Simulation summary

HSE06 run on HfO2 in Pca21, Sc on Hf's site next to Sc on Hf's site (remark: the host may rearrange around Sc_Hf–Sc_Hf(+1); the host may rearrange around Sc_Hf(+1)) finished: Eb (Fermi level at the host's own trapped hole's level, energy cost of separating the pair) = 0.86 eV